At the HSE level, an Au_i center in ordered ZnSe0.25S0.75 in P-43m (ordered alloy) (remark: a lower state may be missing; spin-orbit coupling matters here, and is left out; less sure for a partly filled d or f shell; the host's gap may be too narrow; this method missed its lab check) shows a (-/+) charge transition level above the VBM of 2.75 eV and a (-/+) charge transition level below the CBM of 0.29 eV.
At the HSE level, a Ni_Sn center in rutile SnO2 in P42/mnm (charge -2, spin 1, about D2h symmetry, nucleus: Sn with 6 O at 2.01 to 2.10 Å, 3.14 Å from the atom with the most spin, mean of 2 alike) (remark: the isotropic part lacks core polarization) shows a principal ¹¹⁹Sn hyperfine coupling constant of smallest magnitude of 29.7 MHz, a principal ¹¹⁹Sn hyperfine coupling constant of intermediate magnitude of 31.5 MHz and a principal ¹¹⁹Sn hyperfine coupling constant of largest magnitude of 33.8 MHz.
According to RPBE, a Si dangling bond (backed by three O) near the interface of SiO2 on Si(110) (4.3 Å into the amorphous SiO2 from interface 2, total charge 0, reaction: Si-H + H2O → Si-OH + H2) (remark: one path at one site in one model; may include a change elsewhere in the stack; not checked against measurements) has a transition state (TS) energy with the non-interacting neutral passivated defect and H2O gas molecule as the reference of 1.91 eV and a relative energy of the final state (zero = neutral passivated site alone + H2O gas) of -0.08 eV.
At the r²SCAN level, the recoil ejection of Cl from the surface of rearranged form of bare monoclinic HfO2(001), then modified (added HCl: 0.9 per nm²) (kick along the outward normal to the Cl atom, which has 2 Cl-Hf bonds to the surface and lies 0.86 Å below the highest atom, 1.06 nm² cell at 0 K) (remark: not checked against measurements) shows a neutral Cl removal energy at frozen geometry of 5.91 eV.
At the PW6B95-D3(BJ)//ωB97X-D3(BJ) level, the ligand redistribution SiCl(CH2CH3)2(CH3)(g) + Zn(C2H5)2(g) → SiCl(CH2CH3)3(g) + Zn(C2H5)(CH3)(g) (remark: not checked against measurements) shows a 298 K reaction enthalpy of -10.6 kJ mol⁻¹.
According to PBEsol on HSE06 geometries, the (V_O + Si_Hf) complex in HfSiO4 in I41/amd (charge -1, spin 1/2, about C1 symmetry, nucleus: Si with 3 O at 1.74 to 1.76 Å, part of the defect and with the most spin) (remark: the isotropic part lacks core polarization) has a Fermi-contact hyperfine coupling a for silicon-29 of -2270 MHz and a ²⁹Si dipolar hyperfine coupling T (A∥ = a_iso + 2T) of -43.4 MHz.
At the r2SCAN+rVV10 level, the etch step (*Si)(*SiH)2Si• + COF2(g) → (*Si)(*SiH)2SiF + COF(g) (the dangling bond taking F from COF2) on Si(110), with one H on each top Si atom (1.25 nm² cell) (remark: its k-points omit Γ, so the gap may be too wide) shows a vacuum-aligned HOMO level of the starting slab of -5.07 eV, a lowest unoccupied level of the slab relative to the vacuum level before reaction of -3.86 eV and a highest occupied energy level of the slab relative to vacuum after the reaction step and removal of any gaseous product of -5.45 eV.
At the ωB97M-V/C-PCM//B3LYP-D4 level, the aqueous cleavage of the Si-O bond of Si(CH3)2(OH)-OSi(OH)3 (a cluster model of a low-k organosilicate) by F⁻ with NH4⁺ (3 further explicit waters, etchant at 1 mol/L, its parts already together, associative path) (remark: this method missed its lab check) shows a Gibbs free energy of association of the separated reactants into the reactant complex at 25 °C of 1.5 kJ mol⁻¹, a ΔG‡(TS1) vs. separated reactants (Si–F formation, 25 °C) of 67.0 kJ mol⁻¹, a ΔG(INT) vs. separated reactants (adduct, 25 °C) of 48.7 kJ mol⁻¹, a ΔG(TS2, Si–O cleavage + H transfer) vs. separated reactants at 25 °C of 64.2 kJ mol⁻¹ and a ΔG of the product complex vs. separated reactants (25 °C) of 25.0 kJ mol⁻¹.